Mg2HgCdSe4 (P3) by r2SCAN meta-GGA → hole effective mass (harmonic mean over directions) 0.350 m_0, energy relative to the ordered P3m1 structure 0.448 meV atom⁻¹
N (Cmcm, #63) by r2SCAN+D3(BJ) (remark: doubtful) → hole effective mass (harmonic mean over directions) 5.722 m_0
ordered GeS$_{0.25}$Te$_{0.75}$ (R3m, #160) by r2SCAN meta-GGA → hole effective mass (harmonic mean over directions) 0.083 m_0
SrZnO$_2$ (R-3m, #166), biaxial ε$_∥$ = +2%, (10-10) plane by AM05 → hole effective mass (harmonic mean over directions) 1.387 m_0